{"formula": "HfTe₄W", "sg": "Cm, monoclinic", "xc": "BEEF-vdW", "calculated energy gap [eV]": 0.00}
{"formula": "IrZnZr₂", "sg": "P2₁/m, monoclinic", "xc": "PBEsol", "calculated energy gap [eV]": 0.00}
{"formula": "FeGa₃Mg₂", "sg": "P6₃/mmc, hexagonal", "xc": "PBEsol", "calculated energy gap [eV]": 0.00}
{"formula": "Ba₂GeNi(112̄0) surface", "sg": "R3m, rhombohedral", "case": "8.5 Å slab", "xc": "WC", "calculated energy gap [eV]": 0.00}
{"formula": "CaMgSb₂(1 0 0) surface", "sg": "Pmmn, orthorhombic", "case": "10.9 Å slab", "xc": "HISS", "calculated energy gap [eV]": 0.00}
{"formula": "Ca₄CuNi", "sg": "Pmn2₁, orthorhombic", "xc": "PBEsol", "calculated energy gap [eV]": 0.00}
{"formula": "AgRh₂Si", "sg": "P4/mmm, tetragonal", "xc": "r2SCAN", "calculated energy gap [eV]": 0.00}
{"formula": "Rh(0001) surface", "sg": "R3̄m, rhombohedral", "case": "19.6 Å slab", "xc": "rMS-RPBEl", "calculated energy gap [eV]": 0.00, "measured": "bulk Rh (Fm-3m): band gap 0 eV (a metal, no gap)"}
{"formula": "IrPdGe2", "sg": "Pmn21", "xc": "HISS+SOC", "calculated energy gap [eV]": 0.00}
{"formula": "AlCo₆Fe₅", "sg": "Immm, orthorhombic", "xc": "HSE06", "calculated energy gap [eV]": 0.00}
{"formula": "Sc3NiAl3Si2", "case": "(10-10) film, about 11 Å thick (on the ordered crystal's own axes), with Ti for the outermost Sc", "xc": "mBEEF", "calculated energy gap [eV]": 0.00}
{"formula": "HfMo₂Nb₆", "case": "(001) surface slab, approximately 9 Å thick, indexed in the ordered unit cell, with Ti on the outermost Nb sites", "xc": "HSEsol+SOC", "calculated energy gap [eV]": 0.00}